HISS run on an O vacancy with added NH near the interface of HfO2 on Si(001), 0.3 Å into the amorphous HfO2 from interface 1, the upper (001) face of Si against HfO2 (remark: one site in one model; shallow levels aren't counted; the passivant doesn't stay bonded at the defect; includes a wider rearrangement of the stack; its depth differs with its charge) finished: thermodynamically stable charge state with the Fermi level at the Si valence band maximum = 2 e, q at EF = E_CBM of Si = 0.00 e
r²SCAN run on an extra Al atom in amorphous Hf2Si2O5N2, mean over cells' lowest sites (remark: not checked against measurements; a learned potential made the glass; charge or spin leaves the guest in some cells; a charge between them is left out, as it didn't stay on the guest) finished: trap level Et − Ev (+/3+) = 2.12 eV
DD-r²SCAN run on monoclinic ZrO2 (space group P21/c), C on O's site next to Y on Zr's site, in its lowest form at each charge (remark: not checked against measurements) finished: defect relaxation volume for q = 0 = 10.1 Å^3
RPBE//rev-vdW-DF2 run on reaction Mo(C6H6)2* + O* → Mo(cyclo[CCHCHCHCHCH])(C6H6)* + OH* on Mo(321) precovered with 10.8 O per nm², 1.67 nm² cell (remark: includes a transfer of charge that depends on the cell, and is probably overstated; an adsorbed state may be short-lived; it may split as it lands; the barrier may be too high, as the path starts above the reactants' lowest state) finished: activation energy relative to the separately adsorbed reactants = 3.79 eV
r²SCAN run on a regular Hf-O bond near the interface of HfO2 on GaN(0001), 1.4 Å into the amorphous HfO2 from interface 1, the Ga face, (0001), of GaN against HfO2, total charge 0, reaction: among the atoms of Hf-O + H2, a step that breaks H-H and forms O-H, Hf-H and Hf-H (remark: one path at one site in one model; a more direct path may be much lower; not checked against measurements) finished: Ea,fwd = 0.96 eV, reverse activation energy = 0.98 eV
binary-encounter-Bethe (BEB) theory on G0W0 levels//ωB97X-D3(BJ) run on gaseous LiCp, name: (cyclopentadienyl)lithium (remark: not checked against measurements) finished: electron energy at the ionization cross section maximum = 66 eV
LDA run on AlN in the flat-layer P6_3/mmc-type hexagonal structure (planarity imposed), with Ca on 16.7% and Hf on 16.7% of cation sites, clamped to the wurtzite phase's (0001) plane at +1% biaxial strain, one quasi-random Al32Ca8Hf8N48 cell (remark: not checked against measurements) finished: a lattice parameter = 3.310 angstrom, lattice constant c = 4.511 angstrom
rev-vdW-DF2 run on reaction vtms* → Si(CH3)3* + CH2CH* on Al/Cu-terminated θ-CuAl2(101), vtms: vinyltrimethylsilane, SiC5H12 (remark: not checked against measurements) finished: energy of reaction with all species adsorbed separately = 0.06 eV
G0W0@ωB97X-D3(BJ)//ωB97X-D3(BJ) run on gaseous MoCl(NCMe)2, name: bis(acetonitrile)chloromolybdenum (remark: not checked against measurements) finished: ionization energy of occupied level 13, counted from the highest, degenerate levels grouped = 14.3 eV, ionization energy of occupied level 14, counted from the highest, degenerate levels grouped = 15.5 eV, ionization energy of occupied level 15, counted from the highest, degenerate levels grouped = 15.7 eV, ionization energy of occupied level 16, counted from the highest, degenerate levels grouped = 17.3 eV, ionization energy of occupied level 17, counted from the highest, degenerate levels grouped = 24.1 eV, ionization energy of occupied level 18, counted from the highest, degenerate levels grouped = 24.2 eV
rev-vdW-DF2 run on SiH3N(C(CH3)(NCH(CH3)2))(CH(CH3)2) bound to the (111) facet of Cu (remark: a lower, chelated state may have been missed) finished: change in zero-point energy upon adsorption = -0.06 eV, q_ads (Bader) = -0.09 e, work-function difference between the surface with and without the adsorbate, one adsorbate per 1.41 nm² = -1.31 eV, harmonic ν_max of the adsorbate = 3121 cm⁻¹
HSE06 on r²SCAN geometries run on amorphous In-Ga-Zn oxide (In:Ga:Zn = 2:1:3), Zn atom (bonded to 4 O; 3.53 Å from the defect) at interstitial H (charge -1; as H on metal; nearest metals In at 1.9 Å, In at 2.0 Å, In at 3.0 Å, Zn at 3.5 Å and Zn at 3.6 Å) (remark: such values missed their lab check; a learned potential made the glass; usually not the lowest form at this charge; includes a lasting rearrangement of the glass) finished: zinc-67 quadrupolar coupling C_Q = 27.9 MHz
optB88-vdW//rev-vdW-DF2 run on reaction Ni(acac)2* + H* → Ni(acac)* + Hacac* on Ni/Si-terminated NiSi(111) precovered with 2.6 H per nm², 1.54 nm² cell, Hacac: acetylacetone (enol), acac: acetylacetonate (remark: the same calculation in rev-vdW-DF2 missed its lab check on clean surfaces' barriers; the layer rearranges into a higher form than its reference, and a lower one may exist; the barrier may be far too high, as the path may not begin at the reactant's lowest pose; only an estimate, as no saddle converged) finished: activation energy relative to the separately adsorbed reactants = 1.60 eV